Computed values

Compound & Symmetry & Case & Functional & Remark & Result \\
\hline
V2ReS6 & Cm & -1.5% uniaxial strain along [010] & r²SCAN+rVV10 & - & mean density of states in a window of roughly ±0.2 eV centred on E_F 0.410 states/eV per atom; strain energy 2.558 meV atom⁻¹; uniaxial stress (+ tensile, − compressive) -3.195 GPa \\
Y2NiZn & P4/mmm, #123 & - & SevenNet-l3i5 (machine-learned potential) & - & lowest optical phonon frequency at Γ (imaginary shown as negative) 70.59 cm^-1 \\
WTiSSe3 & C2/m, #12 & external pressure of 1.5 GPa & GFN1-xTB (tight binding) & - & mean density of states in a window of roughly ±0.4 eV centred on E_F 0.770 states/eV per atom \\
Mg2CdCu4O7 & R3m, #160 & - & MACE-MPA-0 (machine-learned potential) & - & mean atomic volume 12.5 Å^3/atom \\
SnGe2SiTe8 & P-4 & - & r2SCAN & doubtful: it relaxed to a cell whose proportions differ from the given one's by over 8% & E_form -0.08 eV per atom \\
Fe7Re6 & R-3m, #166 & - & PBEsol & - & ρ 16.05 g/cc; mean NN distance 2.430 angstrom; a 4.622 angstrom; unit-cell edge length c 25.30 angstrom; average distance from the Re site to its first coordination shell 2.738 angstrom \\
C12H8Br2AuN4 & P-1, #2 & external pressure of 10 GPa & HSE06+D3(BJ) & doubtful: the average over energy may be far from the value at the Fermi level itself, and can even change the other way & mean density of states in a window of roughly ±0.4 eV centred on E_F 0.098 states/eV per atom \\
HfSn3S6Se2 & P3m1, #156 & +1.5% equibiaxial strain in (10-10) & r²SCAN+D3(BJ) & - & strain energy 2.531 meV atom⁻¹; direction-averaged in-plane stress σ_ip (positive for tension) 1.172 GPa \\